Computed values

* Al₂Cd₃O₆ [R3m, no. 160]: SevenNet-0 (machine-learned potential) Hill-averaged shear modulus GH 19.09 GPa, Hill Young's modulus EH 54.46 GPa, elastic stiffness coefficient c11 130.4 GPa, elastic stiffness coefficient c12 107.7 GPa, elastic stiffness coefficient c13 108.6 GPa, elastic stiffness coefficient c33 254.3 GPa